{"formula": "Sr3CoO4Cl2", "sg": "R3, #146", "xc": "the learned potential PET-OMATPES, at its own relaxed structure and not DFT's", "equilibrium volume predicted by a machine-learned interatomic potential [Å³/atom]": 18.93, "formation energy ΔEf with structures relaxed and evaluated by a machine-learned interatomic potential [eV per atom]": -2.344, "energy relative to competing phases from a machine-learning potential at its own optimized geometries [meV/atom]": 123}
{"formula": "CdMnWBr7", "sg": "C222_1, #20", "xc": "r2SCAN+U+rVV10", "mean atomic volume [Å³/atom]": 29.3}